Simulation summary

3C-SiC(001)–TiRe interface | DFT (r2SCAN) | interface energy 0.87 J/m²
6H-SiC(0001)–Zr₂Si interface | DFT (r2SCAN) | interface energy 1.49 J/m²